Simulation summary

DFT (r2SCAN) run on trigonal Al4Ti8CO3 (10-10) surface in No. 164, top layer 2 Al (out of Ti4Al2), then 4 Ti (out of Ti4Al2) and CO3 finished: surface energy per unit area = 1.66 J/m^2
DFT (r2SCAN) run on YPt2B2C in I4/mmm, (101) surface, ending in half a plane of Y over Pt finished: surface energy per unit area = 1.71 J/m^2